Calculated properties

strontium lanthanum vanadium oxide (Sr3LaV4O12) (space group #87) by r2SCAN+U -> B/G 1.68, vl 7.67 km s⁻¹, shear-wave speed cs 4.42 km s⁻¹, mean sound velocity vm 4.91 km s⁻¹, Debye temperature TD 645 K, theoretical minimum κL 1.8 W/m-K
stannite Cu2MnGeSe4 by r²SCAN -> B/G 2.65, vl 4.28 km s⁻¹, shear-wave speed cs 2.14 km s⁻¹, mean sound velocity vm 2.40 km s⁻¹, Debye temperature TD 254 K, theoretical minimum κL 0.60 W/m-K
PrCo2B2C (space group I4/mmm) by r²SCAN (remark: metallic, and in good metals electrons carry most of the heat) -> B/G 2.00, vl 6.35 km s⁻¹, shear-wave speed cs 3.48 km s⁻¹, mean sound velocity vm 3.88 km s⁻¹, Debye temperature TD 511 K, theoretical minimum κL 1.5 W/m-K
Mg2TiO4 (space group P4122) by r²SCAN -> B/G 2.03, vl 8.64 km s⁻¹, shear-wave speed cs 4.71 km s⁻¹, mean sound velocity vm 5.25 km s⁻¹, Debye temperature TD 710 K, theoretical minimum κL 2.1 W/m-K [measured: Mg2TiO4 (spinel, Fd-3m): longitudinal speed of sound = 8.48 km/s (polycrystal), transverse speed of sound = 4.67 km/s (polycrystal)]
intermetallic ZrNi2 (space group #63) by r²SCAN (remark: metallic, and in good metals electrons carry most of the heat) -> B/G 3.44, vl 5.46 km s⁻¹, shear-wave speed cs 2.50 km s⁻¹, mean sound velocity vm 2.82 km s⁻¹, Debye temperature TD 347 K, theoretical minimum κL 0.99 W/m-K
lanthanum indium oxide (LaInO3) (space group #194) by r²SCAN -> B/G 2.58, vl 5.80 km s⁻¹, shear-wave speed cs 2.93 km s⁻¹, mean sound velocity vm 3.28 km s⁻¹, Debye temperature TD 390 K, theoretical minimum κL 1.0 W/m-K
Sr2SbAs2 (space group P4/mbm) by r2SCAN+rVV10 (remark: metallic, and in good metals electrons carry most of the heat) -> B/G 4.23, vl 3.50 km s⁻¹, shear-wave speed cs 1.48 km s⁻¹, mean sound velocity vm 1.68 km s⁻¹, Debye temperature TD 165 K, theoretical minimum κL 0.39 W/m-K
K2SnO2 (space group P212121) by r²SCAN -> B/G 1.44, vl 3.71 km s⁻¹, shear-wave speed cs 2.23 km s⁻¹, mean sound velocity vm 2.46 km s⁻¹, Debye temperature TD 263 K, theoretical minimum κL 0.58 W/m-K
intermetallic Y8NiCu2 (space group #12) by r²SCAN (remark: metallic, and in good metals electrons carry most of the heat) -> B/G 2.42, vl 3.95 km s⁻¹, shear-wave speed cs 2.04 km s⁻¹, mean sound velocity vm 2.28 km s⁻¹, Debye temperature TD 230 K, theoretical minimum κL 0.51 W/m-K
vanadium nitride (V8N) (space group #136) by r²SCAN (remark: metallic, and in good metals electrons carry most of the heat) -> B/G 3.29, vl 6.92 km s⁻¹, shear-wave speed cs 3.22 km s⁻¹, mean sound velocity vm 3.63 km s⁻¹, Debye temperature TD 467 K, theoretical minimum κL 1.4 W/m-K
cobalt platinum oxide (CoPt2O6) (space group #162) by r2SCAN+U (remark: metallic, and in good metals electrons carry most of the heat) -> B/G 2.28, vl 5.24 km s⁻¹, shear-wave speed cs 2.75 km s⁻¹, mean sound velocity vm 3.08 km s⁻¹, Debye temperature TD 416 K, theoretical minimum κL 1.2 W/m-K
MgGeSe2 (space group P-3m1) by r²SCAN -> B/G 1.69, vl 4.86 km s⁻¹, shear-wave speed cs 2.79 km s⁻¹, mean sound velocity vm 3.10 km s⁻¹, Debye temperature TD 330 K, theoretical minimum κL 0.74 W/m-K
BiS (space group Cm) by r2SCAN+rVV10 (remark: metallic, and in good metals electrons carry most of the heat) -> B/G 1.78, vl 2.81 km s⁻¹, shear-wave speed cs 1.59 km s⁻¹, mean sound velocity vm 1.77 km s⁻¹, Debye temperature TD 175 K, theoretical minimum κL 0.37 W/m-K
Ra2CuO2Cl (space group R-3m) by r2SCAN+rVV10 -> B/G 3.48, vl 3.23 km s⁻¹, shear-wave speed cs 1.47 km s⁻¹, mean sound velocity vm 1.66 km s⁻¹, Debye temperature TD 165 K, theoretical minimum κL 0.38 W/m-K
BaAl2GeS6 (space group P1) by r²SCAN -> B/G 1.91, vl 4.35 km s⁻¹, shear-wave speed cs 2.41 km s⁻¹, mean sound velocity vm 2.69 km s⁻¹, Debye temperature TD 279 K, theoretical minimum κL 0.62 W/m-K
C26H32N2O8 (space group P-1) by r2SCAN+rVV10 -> B/G 1.82, vl 3.88 km s⁻¹, shear-wave speed cs 2.18 km s⁻¹, mean sound velocity vm 2.43 km s⁻¹, Debye temperature TD 355 K, theoretical minimum κL 1.1 W/m-K